Simulation summary

MVS run on SnHBr3 (P63) finished: mean electron effective mass = 1.19 m_e
HSE06 run on Cs2F5Ni (No. 123) (remark: doubtful) finished: mean electron effective mass = 7.78 m_e
PBEsol run on GeSi5 (No. 164), uniaxial strain ∥ [0001]: -1% (remark: doubtful: the gap is so narrow that the bands may be inverted) finished: mean electron effective mass = 0.27 m_e
PBEsol+SOC run on BaS3Sr2 (No. 12) (remark: doubtful) finished: mean electron effective mass = 0.41 m_e
GLLB-SC run on Ga2PbTe4 (No. 66) finished: mean electron effective mass = 0.29 m_e
PBEsol run on ordered Rb0.5Na0.5PbSb0.25As0.75 (No. 8), +2% (001) biaxial strain, out-of-plane dimension fixed (remark: doubtful: the gap is so narrow that the bands may be inverted) finished: mean electron effective mass = 0.25 m_e
PBEsol run on Cd3S2Se4Zn3 (No. 6), +1.6% (001) biaxial strain, out-of-plane dimension fixed finished: mean electron effective mass = 0.08 m_e
HSE06 run on GaSbSe (Cm), at 4 GPa finished: mean electron effective mass = 0.48 m_e
TASK run on Cs2N3Cl (P4/mbm) finished: mean electron effective mass = 1.15 m_e
LDA run on C10H4N2S2 (No. 2), P = 4 GPa finished: mean electron effective mass = 1.55 m_e
rVV10 run on C2H6Hg2O6S2 (C2/c), at 4.5 GPa finished: mean electron effective mass = 0.65 m_e
r2SCAN+D3(BJ) run on Mo4S6TeSe (Pm) finished: mean electron effective mass = 0.59 m_e
r2SCAN run on F8InNa5 (No. 82) finished: mean electron effective mass = 0.64 m_e
PBEsol run on Se2TeZn3 (No. 119), uniaxial strain ∥ [100]: +3% finished: mean electron effective mass = 0.08 m_e
SCAN run on CsHgSbCl6 (P312) finished: mean electron effective mass = 1.29 m_e
r2SCAN run on Ba2Bi2Mg (No. 36), uniaxial strain ∥ [010]: -2.4% finished: mean electron effective mass = 0.13 m_e
HSE06 run on Cl6MgZn2 (No. 12), (001) in-plane biaxial strain of -0.75% finished: mean electron effective mass = 0.41 m_e
PBEsol run on ClF2NaSn (No. 11) finished: mean electron effective mass = 0.78 m_e
r2SCAN run on K4In4As3P (P1) (remark: doubtful) finished: mean electron effective mass = 0.21 m_e
rev-vdW-DF2 run on In2Se5 (Cc), -3% uniaxial strain along [100] finished: mean electron effective mass = 0.23 m_e
r2SCAN run on BeNa2SiTeSe3 (P1) finished: mean electron effective mass = 1.13 m_e
PBEsol run on CdMgTe3Zn (No. 186) finished: mean electron effective mass = 0.10 m_e
mTASK run on IrLiSnZr (No. 216) finished: mean electron effective mass = 0.49 m_e
GLLB-SC run on wurtzite-derived N3PZn2, uniaxial strain ∥ [100]: +1.2% finished: mean electron effective mass = 0.33 m_e